Calculated properties

When Ra2Pt2I (space group P63/mmc, hexagonal) is calculated with r2SCAN+rVV10 (remark: the magnetic order is undecided), the net magnetic moment is 0.0 μB/atom. When Ba3HfSiSe7 (space group P63, hexagonal) is calculated with r2SCAN+rVV10, the net magnetic moment is 0.0 μB/atom. We ran r2SCAN+rVV10 on InThTe (space group P4/nmm, tetragonal) and found that its net magnetic moment is 0.0 μB/atom. When AcAlSiH (space group P3m1, trigonal) is calculated with DFT (r2SCAN), the volume is 19 Å³/atom.